{"formula": "Rb₂Te", "sg": "P6₃/mmc", "case": "at 6 GPa", "xc": "GW (G₀W₀@PBEsol)", "calculated energy band gap [eV]": 3.54, "experiment": "Rb2Te (phase not stated) at ambient pressure: band gap = 3.3 eV"}